Computed values

When a free-standing [110] nanowire (d = 1.32 nm) of CoSi2 (Fm-3m) (Co14Si27 per period, 41 atoms in total) is calculated with DFT (r2SCAN) (remark: magnetic here, unlike the bulk, perhaps spuriously; functionals differ widely on its moments; its moments gain little, and may vanish with more k-points; another spin state competes), the density of states at the Fermi level is 0.399 states/(eV atom).
When P on Se's site in monoclinic As2Se3 (P21/c) (on the 4e site with 2 As neighbours at a mean 2.41 Å) is calculated with DD-RSH-CAM (remark: a further charge may be stable; this method missed its lab check), the highest stable charge is 1 e and the lowest stable charge is -1 e.